{"compound": "CdInPS", "space_group": "R3m", "method": "r²SCAN+rVV10 and r²SCAN", "Raman shift Δν̃ of the most intense peak [cm^-1]": 319, "Raman peak area percent (strongest line)": 30, "absolute Raman efficiency of the dominant peak [×10⁻⁹ per cm per sr]": 330, "Raman efficiency (total) [×10⁻⁹ per cm per sr]": 1100, "average electronic contribution to the dielectric constant": 7.39}
{"compound": "SnF4", "space_group": "I4/mmm", "method": "r²SCAN+rVV10 and r²SCAN", "Raman shift Δν̃ of the most intense peak [cm^-1]": 599, "Raman peak area percent (strongest line)": 79, "absolute Raman efficiency of the dominant peak [×10⁻⁹ per cm per sr]": 95, "Raman efficiency (total) [×10⁻⁹ per cm per sr]": 120, "average electronic contribution to the dielectric constant": 2.37}
{"compound": "Lu2MoO6", "space_group": "I-42m", "method": "r2SCAN meta-GGA", "Raman shift Δν̃ of the most intense peak [cm^-1]": 961, "Raman peak area percent (strongest line)": 50, "absolute Raman efficiency of the dominant peak [×10⁻⁹ per cm per sr]": 460, "Raman efficiency (total) [×10⁻⁹ per cm per sr]": 930, "average electronic contribution to the dielectric constant": 4.00}
{"compound": "ReBr3", "space_group": "R-3m", "method": "r²SCAN+rVV10 and r²SCAN", "Raman shift Δν̃ of the most intense peak [cm^-1]": 119, "Raman peak area percent (strongest line)": 21, "absolute Raman efficiency of the dominant peak [×10⁻⁹ per cm per sr]": 960, "Raman efficiency (total) [×10⁻⁹ per cm per sr]": 4600, "average electronic contribution to the dielectric constant": 4.97}
{"compound": "GaAl3N4", "space_group": "Pm", "method": "r2SCAN meta-GGA", "Raman shift Δν̃ of the most intense peak [cm^-1]": 592, "Raman peak area percent (strongest line)": 14, "absolute Raman efficiency of the dominant peak [×10⁻⁹ per cm per sr]": 19, "Raman efficiency (total) [×10⁻⁹ per cm per sr]": 130, "average electronic contribution to the dielectric constant": 4.47}
{"compound": "In4AsP3", "space_group": "P-43m", "method": "r²SCAN+rVV10 and r²SCAN", "Raman shift Δν̃ of the most intense peak [cm^-1]": 301, "Raman peak area percent (strongest line)": 53, "absolute Raman efficiency of the dominant peak [×10⁻⁹ per cm per sr]": 1300, "Raman efficiency (total) [×10⁻⁹ per cm per sr]": 2500, "average electronic contribution to the dielectric constant": 10.25}
{"compound": "ordered Sb2Se1.5S1.5", "space_group": "P21/m", "method": "r²SCAN+rVV10 and r²SCAN", "Raman shift Δν̃ of the most intense peak [cm^-1]": 311, "Raman peak area percent (strongest line)": 12, "absolute Raman efficiency of the dominant peak [×10⁻⁹ per cm per sr]": 12000, "Raman efficiency (total) [×10⁻⁹ per cm per sr]": 100000, "average electronic contribution to the dielectric constant": 12.35}
{"compound": "Al2GeSe", "space_group": "I-42d", "method": "r2SCAN meta-GGA", "Raman shift Δν̃ of the most intense peak [cm^-1]": 310, "Raman peak area percent (strongest line)": 68, "absolute Raman efficiency of the dominant peak [×10⁻⁹ per cm per sr]": 4500, "Raman efficiency (total) [×10⁻⁹ per cm per sr]": 6700, "average electronic contribution to the dielectric constant": 9.22}
{"compound": "CaGa2As2O7", "space_group": "R32", "method": "r2SCAN meta-GGA", "Raman shift Δν̃ of the most intense peak [cm^-1]": 629, "Raman peak area percent (strongest line)": 26, "absolute Raman efficiency of the dominant peak [×10⁻⁹ per cm per sr]": 78, "Raman efficiency (total) [×10⁻⁹ per cm per sr]": 300, "average electronic contribution to the dielectric constant": 3.18}
{"compound": "Cd4Al6O12S", "space_group": "I-43m", "method": "r2SCAN meta-GGA", "Raman shift Δν̃ of the most intense peak [cm^-1]": 121, "Raman peak area percent (strongest line)": 37, "absolute Raman efficiency of the dominant peak [×10⁻⁹ per cm per sr]": 25, "Raman efficiency (total) [×10⁻⁹ per cm per sr]": 69, "average electronic contribution to the dielectric constant": 3.07}
{"compound": "InAlSeS2", "space_group": "Cmc21", "method": "r²SCAN+rVV10 and r²SCAN", "Raman shift Δν̃ of the most intense peak [cm^-1]": 79, "Raman peak area percent (strongest line)": 19, "absolute Raman efficiency of the dominant peak [×10⁻⁹ per cm per sr]": 820, "Raman efficiency (total) [×10⁻⁹ per cm per sr]": 4400, "average electronic contribution to the dielectric constant": 5.88}
{"compound": "YAs3O9", "space_group": "Cc", "method": "r2SCAN meta-GGA", "Raman shift Δν̃ of the most intense peak [cm^-1]": 975, "Raman peak area percent (strongest line)": 23, "absolute Raman efficiency of the dominant peak [×10⁻⁹ per cm per sr]": 120, "Raman efficiency (total) [×10⁻⁹ per cm per sr]": 540, "average electronic contribution to the dielectric constant": 2.77}
{"compound": "ordered Cd0.5Zn0.5S", "space_group": "I-42d", "method": "r2SCAN meta-GGA", "Raman shift Δν̃ of the most intense peak [cm^-1]": 288, "Raman peak area percent (strongest line)": 37, "absolute Raman efficiency of the dominant peak [×10⁻⁹ per cm per sr]": 100, "Raman efficiency (total) [×10⁻⁹ per cm per sr]": 280, "average electronic contribution to the dielectric constant": 5.49}
{"compound": "Sr2SmSbO6", "space_group": "P21/c", "method": "r2SCAN meta-GGA", "Raman shift Δν̃ of the most intense peak [cm^-1]": 729, "Raman peak area percent (strongest line)": 35, "absolute Raman efficiency of the dominant peak [×10⁻⁹ per cm per sr]": 100, "Raman efficiency (total) [×10⁻⁹ per cm per sr]": 300, "average electronic contribution to the dielectric constant": 3.76}
{"compound": "SrAg2SiSe4", "space_group": "I222", "method": "r²SCAN+rVV10 and r²SCAN", "Raman shift Δν̃ of the most intense peak [cm^-1]": 223, "Raman peak area percent (strongest line)": 41, "absolute Raman efficiency of the dominant peak [×10⁻⁹ per cm per sr]": 2200, "Raman efficiency (total) [×10⁻⁹ per cm per sr]": 5400, "average electronic contribution to the dielectric constant": 6.83}
{"compound": "ZnAl2TeSe3", "space_group": "P1", "method": "r²SCAN+rVV10 and r²SCAN", "Raman shift Δν̃ of the most intense peak [cm^-1]": 136, "Raman peak area percent (strongest line)": 33, "absolute Raman efficiency of the dominant peak [×10⁻⁹ per cm per sr]": 1000, "Raman efficiency (total) [×10⁻⁹ per cm per sr]": 3000, "average electronic contribution to the dielectric constant": 6.14}
{"compound": "LaMg2TaN4", "space_group": "Pmn21", "method": "r2SCAN meta-GGA", "Raman shift Δν̃ of the most intense peak [cm^-1]": 823, "Raman peak area percent (strongest line)": 14, "absolute Raman efficiency of the dominant peak [×10⁻⁹ per cm per sr]": 140, "Raman efficiency (total) [×10⁻⁹ per cm per sr]": 1000, "average electronic contribution to the dielectric constant": 5.42}
{"compound": "SrB12H12", "space_group": "P31c", "method": "r2SCAN meta-GGA", "Raman shift Δν̃ of the most intense peak [cm^-1]": 2609, "Raman peak area percent (strongest line)": 24, "absolute Raman efficiency of the dominant peak [×10⁻⁹ per cm per sr]": 250, "Raman efficiency (total) [×10⁻⁹ per cm per sr]": 1000, "average electronic contribution to the dielectric constant": 2.95}
{"compound": "KNaTeO3·3H2O", "space_group": "P31c", "method": "r2SCAN meta-GGA", "Raman shift Δν̃ of the most intense peak [cm^-1]": 758, "Raman peak area percent (strongest line)": 17, "absolute Raman efficiency of the dominant peak [×10⁻⁹ per cm per sr]": 84, "Raman efficiency (total) [×10⁻⁹ per cm per sr]": 500, "average electronic contribution to the dielectric constant": 2.62}
{"compound": "Al4B6O15", "space_group": "R3", "method": "r2SCAN meta-GGA", "Raman shift Δν̃ of the most intense peak [cm^-1]": 402, "Raman peak area percent (strongest line)": 16, "absolute Raman efficiency of the dominant peak [×10⁻⁹ per cm per sr]": 7.4, "Raman efficiency (total) [×10⁻⁹ per cm per sr]": 47, "average electronic contribution to the dielectric constant": 2.58}
{"compound": "Sb2O2(SO4)", "space_group": "P21212", "method": "r²SCAN+rVV10 and r²SCAN", "Raman shift Δν̃ of the most intense peak [cm^-1]": 412, "Raman peak area percent (strongest line)": 29, "absolute Raman efficiency of the dominant peak [×10⁻⁹ per cm per sr]": 270, "Raman efficiency (total) [×10⁻⁹ per cm per sr]": 950, "average electronic contribution to the dielectric constant": 3.61}
{"compound": "CsC4O3SF9", "space_group": "P21", "method": "r²SCAN+rVV10 and r²SCAN", "Raman shift Δν̃ of the most intense peak [cm^-1]": 1015, "Raman peak area percent (strongest line)": 11, "absolute Raman efficiency of the dominant peak [×10⁻⁹ per cm per sr]": 13, "Raman efficiency (total) [×10⁻⁹ per cm per sr]": 120, "average electronic contribution to the dielectric constant": 2.05}
{"compound": "SrAs2O4", "space_group": "C2", "method": "r²SCAN+rVV10 and r²SCAN", "Raman shift Δν̃ of the most intense peak [cm^-1]": 823, "Raman peak area percent (strongest line)": 18, "absolute Raman efficiency of the dominant peak [×10⁻⁹ per cm per sr]": 120, "Raman efficiency (total) [×10⁻⁹ per cm per sr]": 650, "average electronic contribution to the dielectric constant": 3.17}
{"compound": "Na5Pr4Ge4O16F", "space_group": "I-4", "method": "r2SCAN meta-GGA", "Raman shift Δν̃ of the most intense peak [cm^-1]": 796, "Raman peak area percent (strongest line)": 17, "absolute Raman efficiency of the dominant peak [×10⁻⁹ per cm per sr]": 48, "Raman efficiency (total) [×10⁻⁹ per cm per sr]": 290, "average electronic contribution to the dielectric constant": 3.19}
{"compound": "CaMg2WN4", "space_group": "Pmn21", "method": "r2SCAN meta-GGA", "Raman shift Δν̃ of the most intense peak [cm^-1]": 916, "Raman peak area percent (strongest line)": 39, "absolute Raman efficiency of the dominant peak [×10⁻⁹ per cm per sr]": 230, "Raman efficiency (total) [×10⁻⁹ per cm per sr]": 580, "average electronic contribution to the dielectric constant": 4.64}
{"compound": "CaTiSiO5", "space_group": "C2/c", "method": "r2SCAN meta-GGA", "Raman shift Δν̃ of the most intense peak [cm^-1]": 425, "Raman peak area percent (strongest line)": 14, "absolute Raman efficiency of the dominant peak [×10⁻⁹ per cm per sr]": 72, "Raman efficiency (total) [×10⁻⁹ per cm per sr]": 500, "average electronic contribution to the dielectric constant": 4.11}
{"compound": "Pd2ZrIn", "space_group": "Fm-3m", "method": "r2SCAN meta-GGA", "Raman shift Δν̃ of the most intense peak [cm^-1]": 70}
{"compound": "BiTa7O19", "space_group": "P-6c2", "method": "r2SCAN meta-GGA", "Raman shift Δν̃ of the most intense peak [cm^-1]": 90, "Raman peak area percent (strongest line)": 20, "absolute Raman efficiency of the dominant peak [×10⁻⁹ per cm per sr]": 410, "Raman efficiency (total) [×10⁻⁹ per cm per sr]": 2000, "average electronic contribution to the dielectric constant": 5.46}
{"compound": "ordered Ga1.5Al0.5O3", "space_group": "R-3", "method": "r2SCAN meta-GGA", "Raman shift Δν̃ of the most intense peak [cm^-1]": 624, "Raman peak area percent (strongest line)": 24, "absolute Raman efficiency of the dominant peak [×10⁻⁹ per cm per sr]": 13, "Raman efficiency (total) [×10⁻⁹ per cm per sr]": 53, "average electronic contribution to the dielectric constant": 3.75}
{"compound": "Cu2WTe4", "space_group": "I-42m", "method": "r²SCAN+rVV10 and r²SCAN", "Raman shift Δν̃ of the most intense peak [cm^-1]": 192, "Raman peak area percent (strongest line)": 49, "absolute Raman efficiency of the dominant peak [×10⁻⁹ per cm per sr]": 28000, "Raman efficiency (total) [×10⁻⁹ per cm per sr]": 56000, "average electronic contribution to the dielectric constant": 10.55}
{"compound": "ordered Sn0.5Ge0.5O2", "space_group": "I41md", "method": "r2SCAN meta-GGA", "Raman shift Δν̃ of the most intense peak [cm^-1]": 658, "Raman peak area percent (strongest line)": 69, "absolute Raman efficiency of the dominant peak [×10⁻⁹ per cm per sr]": 69, "Raman efficiency (total) [×10⁻⁹ per cm per sr]": 100, "average electronic contribution to the dielectric constant": 4.13}
{"compound": "TiP2Se6", "space_group": "R3", "method": "r²SCAN+rVV10 and r²SCAN", "Raman shift Δν̃ of the most intense peak [cm^-1]": 171, "Raman peak area percent (strongest line)": 27, "absolute Raman efficiency of the dominant peak [×10⁻⁹ per cm per sr]": 5500, "Raman efficiency (total) [×10⁻⁹ per cm per sr]": 20000, "average electronic contribution to the dielectric constant": 8.97}